Computed values

| Formula | Symmetry | Case | Method | Remark | Result |
|---|---|---|---|---|---|
| O₃Sr₂Y | P3̄m1 | P3m1 order with 33% unlike pairs | GGA-PBEsol | - | volume per atom 15.4 A^3/atom |
| FeHfLiO₆Zr | R3 | - | HSE | - | formation energy from the elements -2.83 eV atom⁻¹ |
| MnCo2Ni4Pt | Fmm2 | - | GGA-PBEsol | - | formation energy from the elements -0.04 eV atom⁻¹ |
| IrZr | P4/mmm | - | GGA-PBEsol | - | electronic DOS in a window of about ±0.2 eV centered on the Fermi energy 0.925 states/eV per atom; mean Fermi velocity ⟨vF⟩ 5.039 10⁵ m/s; G_VRH 49.83 GPa; Hill Young's modulus EH 138.5 GPa; c11 251.4 GPa; c12 170.9 GPa |
| IrO₃Sr | Imma | - | BLYP | doubtful: it includes the strain energy of another functional's geometry | formation energy from the elements -1.87 eV atom⁻¹ |
| CuGaHg₂S₄ | Aem2 | - | GGA-PBEsol | - | ΔE relative to the I4̄ configuration 7.860 meV/atom |
| Cd₃Mg₂Se₄Te | Imm2 | - | GGA-PBEsol | - | transverse sound velocity vt of the polycrystalline aggregate 1.751 km/s; Debye temperature ΘD from the average sound velocity 192.3 K |
| UAgSb2 | P4/nmm | - | r²SCAN | - | formation energy from the elements -0.47 eV atom⁻¹ |